DFT results

We ran r²SCAN on the asymmetric Σ3 (44-5)/(-2-27)[1-10] tilt grain boundary in CsCl-type IrAl and found that its shortest Al-Al distance is 2.63 Å, its shortest Al-Ir distance is 2.47 Å and its shortest Ir-Ir distance is 2.70 Å.
When the Σ21 (541)[-111] symmetric tilt grain boundary in CsCl-type RhAl is calculated with r²SCAN, the shortest Al-Al distance is 2.69 Å, the shortest Al-Rh distance is 2.39 Å and the shortest Rh-Rh distance is 2.78 Å.